Within RPBE//rev-vdW-DF2, CH$_3$CH$_2$C(O)CHCHCCH adsorbed on the Mo(110) surface (remark: the same calculation in rev-vdW-DF2 missed its lab check on binding energies) is found to have an adsorption Gibbs free energy ΔG$_{ads}$(T, p) at T = 200 °C and p = 10 Pa, harmonic approximation of -2.56 eV, an adsorption Gibbs free energy ΔG$_{ads}$(T, p) at T = 300 °C and p = 10 Pa, harmonic approximation of -2.21 eV and an adsorption Gibbs free energy ΔG$_{ads}$(T, p) at T = 400 °C and p = 10 Pa, harmonic approximation of -1.87 eV.

Within HSE06 on r2SCAN geometries, an O atom (neighbours Ga at 1.87 Å (which has 4 O), Zn at 1.93 Å (4 O), In at 2.06 Å (3 O); 3.46 Å from the defect) at an O vacancy (charge +1; the missing O was bonded to 1 In, 1 Ga and 2 Zn; nearest metals In at 1.8 Å, Zn at 2.4 Å, Zn at 2.4 Å, Ga at 2.7 Å and Zn at 3.4 Å) in a-InGaZnO (In:Ga:Zn = 1:1:2) (remark: a learned potential made the glass; this form is never the stable one in HSE06) is found to have a s-like net spin within the atom's PAW radius of 0.004 electrons and a p contribution to the atom's net spin in its projector augmented-wave (PAW) sphere of 0.061 electrons.

Within rev-vdW-DF2, AlB2-type ZrB$_2$ (#191) (remark: not checked against measurements) is found to have a heat of formation at 298 K from harmonic phonons of -1.052 eV/atom.

The recoil ejection of GeCl from the surface of Ge(100)-(2×1), with one Cl on each dimer atom (kick along the outward normal to the group GeCl as a whole, which has 3 Ge-Ge bonds to the surface and whose Ge lies 2.03 Å below the highest atom, 1.28 nm² cell at 0 K) was studied in PBEsol on r2SCAN geometries (remark: the same calculation in r2SCAN missed its lab check on differences between elements' cohesive energies), where its energy to remove a neutral GeCl fragment to infinity without any relaxation equals 4.69 eV.

Within r2SCAN meta-GGA, an unsupported 0.73-nm-thick nanosheet with (100) faces, made of RuSi (#221) (atomic layers: 5, termination: Si on both faces) (remark: magnetic here, unlike the bulk, perhaps spuriously) is found to have a highest atom-resolved magnetic moment of 0.17 μB, a min. on-site moment μ$_{min}$ (negative if antiparallel to μ$_{max}$) of 0.00 μB and a summed site magnetic moments Σm_i per 5-atom cell of 0.66 μB.

the 8-formula-unit SrTiO$_3$ perovskite supercell with 4 Ca substituted for Sr (one special quasirandom structure, (001) film biaxially strained by 0%, Pm phase, pseudocubic a ≤ b) was studied in DFT (PBEsol) (remark: the same calculation in PBEsol on the r2SCAN+rVV10 structure missed its lab check; for one orientation of the dopants), where its ε$_∞$,aa equals 5.69, its ε$_∞$ (E ∥ b) equals 6.01 and its c-axis electronic dielectric constant equals 6.11.

The reaction Hf* + F* + Al(CH3)3(g) → Hf(CH3)* + AlF(CH3)2(g) at the added Hf atom (originally bonded to 6 F) on HfF$_4$(100) plus one HfF$_4$ unit (1.52 nm^2 surface supercell) was studied in RPBE//r2SCAN+rVV10 (remark: not checked against measurements), where its energy of reaction for ligand uptake equals 0.30 eV.

Within binary-encounter-Bethe (BEB) theory on Hartree-Fock orbitals with an ωB97M-V threshold, gaseous PtO3 (name: platinum trioxide) (remark: not checked against measurements; its ionization threshold is unsure; Hartree-Fock's electronic state may differ from DFT's) is found to have a total electron-impact ionization cross section Q$_{ion}$(100 eV) of 7.88 Å², a total electron-impact ionization cross section Q$_{ion}$(200 eV) of 7.00 Å², a total electron-impact ionization cross section Q$_{ion}$(500 eV) of 4.51 Å² and a total electron-impact ionization cross section Q$_{ion}$(1000 eV) of 2.84 Å².